## C15 ScIr2 (Fd-3m), Mg substituting for Sc, 1 in 8
PBE results
DOS within ~0.4 eV of EF: 0.790 states/eV per atom